First-principles data

Compound & Symmetry & System & Theory & Remark & Result \\
\hline
monoclinic MgCdHg$_{2}$Te$_{4}$ & Pm & - & hybrid DFT (HSE06) & - & V/N 35 Å^3/atom \\
PdLiIn2 & Fm-3m & - & DFT (PBEsol) & - & N(E) within ~0.2 eV of E$_{F}$ 0.265 states/eV per atom; mean Fermi speed 10.37 10⁵ m/s; isotropically averaged Drude plasma energy 6.801 eV; direction-averaged resistivity scaling figure of merit (ρ$_{0λ}$) 12.30 10⁻¹⁶ Ω m² \\
rhombohedral Ba$_{2}$AuP & R$\bar{3}$m & - & DFT (r2SCAN) & - & lowest zone-center optical phonon frequency (negative if imaginary) 54.07 cm^-1; mean phonon thermal conductivity κ$_{ph}$ at a temperature of 300 K 1.209 W/m·K; phonon thermal conductivity perpendicular to the c-axis at 300 K 1.325 W/m·K; lattice contribution to the c-axis thermal conductivity at 300 K 0.978 W/m·K; average lattice thermal conductivity of the isotopically pure crystal at 300 K 1.210 W/m·K \\
NaLiZrSe3 & C2/m & - & DFT (LDA) & doubtful: it includes the strain energy of another functional's geometry & formation energy referenced to the C2/m phases of Na$_{2}$ZrSe$_{3}$ and Li$_{2}$ZrSe$_{3}$ 5.302 meV per atom \\
AgPS & Pnma & +2.4% biaxial strain in the (001) plane & DFT (r2SCAN) & - & length of lattice vector a 12.28 angstrom; b-axis length 3.627 angstrom; c-axis length 5.732 angstrom; crystal density 4.446 g/cm³; nearest-neighbor distance averaged over all atoms 2.191 angstrom; shortest center-to-vertex distance in the P coordination polyhedron 2.077 angstrom \\
tetragonal Ti$_{2}$AgCu & P4mm & - & DFT (r2SCAN) & without LO-TO splitting & ω$_{max}$(Γ) 303 cm^-1 \\
tetragonal Hf$_{2}$V & P4/nmm & - & hybrid DFT (HSE06) & - & calculated band gap E$_{g}$ 0.0 eV \\
monoclinic Ba$_{2}$Se$_{5}$S & C2 & - & DFT (r2SCAN) & doubtful & mean high-frequency relative permittivity 5.515; long-wavelength refractive index n$_{∞}$ averaged over polarisation directions 2.348 \\
cubic SrCaAuSb & F$\bar{4}$3m & keeping the SrCaAuBi lattice & HISS+SOC & - & calculated band gap E$_{g}$ 0.5 eV \\
Nb5Mo & Cmmm & - & DFT (r2SCAN) & - & V/N 18 Å^3/atom \\
tetragonal BaSr$_{2}$Mg & P4/mmm & - & DFT (LDA) & - & bulk resistivity × MFP, basal plane 23.64 10⁻¹⁶ Ω m²; ρ × λ parallel to the c axis 30.43 10⁻¹⁶ Ω m² \\
tetragonal yttrium oxytelluride (Y$_{2}$O$_{2}$Te) & I4/mmm & (110) in-plane biaxial strain of -1.6% & B3PW91 & - & calculated E$_{g}$ (direct) 3.509 eV \\